Na-substituted ZnSe (F-43m, Zn-site dopant fraction 6.25%, dopant concentration 1.4×10²¹ cm⁻³), periodically doped with neutral impurities, r2SCAN cell parameters from before doping, excluding SOC by LAK on r2SCAN geometries (remark: the same calculation in HSE06 missed its lab check) → calculated change in the band gap (undoped host with as many holes in jellium) 0.025 eV, rise of the absorption edge (undoped host with as many holes in jellium) 0.437 eV, optical effective mass (undoped host with as many holes in jellium) 0.747 m_e, unscreened plasma energy (undoped host with as many holes in jellium) 1.59 eV
HCOOH* → HCOO* + H* on Ru(0001) precovered with 2.9 tmm nm⁻², 1.02 nm² cell, tmm: trimethylenemethane by optB88-vdW//rev-vdW-DF2 (remark: the same calculation in rev-vdW-DF2 missed its lab check on clean surfaces' barriers; the barrier may be too high, as the path starts above the reactants' lowest state) → activation barrier from the adsorbed reactant 0.45 eV, reverse activation barrier from the separately adsorbed products 1.40 eV, energy of the transition state less that on the clean surface, both relative to the gas 0.50 eV
isolated rhenium adatom at a B step on Re(0001) by r2SCAN+rVV10 → distance to the nearest Re atom (at the step's foot) 2.45 Å, Bader charge (at the step's foot) -0.22 e, magnitude of its Hirshfeld spin moment (at the step's foot) 0.00 μB
amorphous-phase In2O3, O atom (bonded to 4 In; 3.92 Å from the defect) at interstitial H (charge -1; as a hydroxyl; nearest metals In at 2.5 Å, In at 2.6 Å, In at 2.6 Å, In at 2.7 Å and In at 3.0 Å) by LAK on r2SCAN geometries (remark: such values missed their lab check; a learned potential made the glass; it may ionize in a larger cell; metals trap two of the electrons, and in HSE06 such forms are almost never as stable as charge +1; includes a lasting rearrangement of the glass) → quadrupole coupling C_Q of ¹⁷O 1.53 MHz